Computed values

| compound | symmetry | method | calculated density [g/cm³] | avg. NN distance r_NN [Å] | unit-cell parameter a [Å] | unit cell dimension b [Å] | lattice constant c [Å] | ⟨d_NN⟩ (V site, 6-fold coordination) [Å] |
|---|---|---|---|---|---|---|---|---|
| SnVS4 | Cmmm, No. 65 | PBEsol | 4.089 | 2.373 | 8.042 | 8.059 | 3.733 | 2.349 |